First-principles data

crystal; symmetry; method; remark; result
ErNiO3 perovskite; P21/c, #14; Boltzmann equation in r2SCAN+U; without scattering by spins; "lattice thermal conductivity in its worst direction at 300 K by the Boltzmann equation in r2SCAN+U 6.21 W/(m K); mean lattice thermal conductivity at 300 K by the Boltzmann equation in r2SCAN+U 6.82 W/(m K)"
Ca5 Cl12 Mn1; C2/m, #12; Boltzmann equation in r2SCAN+U+rVV10; without scattering by spins; "lattice thermal conductivity in its worst direction at 300 K by the Boltzmann equation in r2SCAN+U 0.61 W/(m K); ratio of the best direction's lattice thermal conductivity to the worst's at 300 K by the Boltzmann equation in r2SCAN+U 5.77; mean lattice thermal conductivity in r2SCAN+U with dispersion forces at 300 K 2.5 W/(m K)"